Formula & Symmetry & Method & Remark & Result \\
\hline
CaMg2As2(10-11) on top of Na3P(0001), fit 3 & - & r²SCAN+rVV10 with HSE06 band edges & - & ΔEv (film relative to the substrate) 0.0927 eV; ΔEc (film relative to the substrate) 0.778 eV \\
vertical CdCl2/BiOBr heterostructure of monolayers & - & r²SCAN+rVV10 with HSE06 band edges & this method failed a lab check: barrier for holes & ΔEv (bottom layer relative to the top layer) 1.04 eV \\
Ta2AlC(0001) deposited on Ta3AlC2(0001) & - & r²SCAN+rVV10 & - & work of separation 6.96 J/m^2; minimum interfacial distance 3.00 Å; contact potential difference (CPD) 0.0537 eV \\
Ti5Al2C3(0001) deposited on HfS2(0001) & - & r²SCAN+rVV10 & this method failed a lab check: work of separation & work of separation 2.34 J/m^2 \\
PtSe2 on WSeTe & - & r²SCAN+rVV10 & - & binding energy per unit area 16.4 meV Å⁻²; interlayer distance 3.69 Å; interfacial dipole 0.215 eV \\
P42/nmc HfO2(001) on C2/c SrSiO3(11-1) & - & r²SCAN+rVV10 & - & work of separation 0.942 J/m^2; minimum interfacial distance 2.16 Å; interfacial dipole 1.08 eV \\
Hf8CN4 & R-3m & r²SCAN & - & volume 14 Å3/atom \\
Sb2S3(100) on top of K2PdCl6(110) & - & r²SCAN+rVV10 with HSE06 band edges & - & ΔEv (film relative to the substrate) 1.73 eV; ΔEc (film relative to the substrate) 1.38 eV \\
YAg(110) deposited on HfS3(001) & - & r²SCAN+rVV10 & this method failed a lab check: work of separation & work of separation 2.32 J/m^2 \\
β-Al0.75In0.25GaO3/β-Al0.75In0.5Ga0.75O3 heterojunction on β-Al0.75In0.5Ga0.75O3(010) & - & a dielectric-dependent hybrid+SOC & this method failed a lab check: barrier for holes & ΔEv (first layer relative to the second layer) 0.00291 eV \\
CoSi2(111) deposited on GeSb2Te4(0001) & - & r²SCAN+rVV10 & this method failed a lab check: work of separation & work of separation 0.535 J/m^2 \\
Cr3Si on top of GaP(001) & - & r²SCAN & - & interfacial energy per unit area (γ_int) 1.30 J/m^2 \\
single-layer BiOBr in contact with Cu(110) & - & r²SCAN+rVV10 with HSE06 band edges & this method failed a lab check: a barrier's change between two contacts, against spectra & n-type Schottky barrier height -0.584 eV; p-type Schottky barrier height 3.69 eV \\
LaOBr(001) on top of ZnCr2O4(100) & - & r²SCAN+rVV10 with HSE06 band edges & - & ΔEv (film relative to the substrate) -0.140 eV; ΔEc (film relative to the substrate) 0.629 eV \\
KTbS2(0001) on top of Mg2Sn(111) & - & r²SCAN+rVV10 with HSE06 band edges & 4f levels left out & ΔEv (film relative to the substrate) -1.99 eV; ΔEc (film relative to the substrate) 1.11 eV \\
Y2Zn5Si(100) surface & Cmcm & r²SCAN & - & WF 4.2 eV \\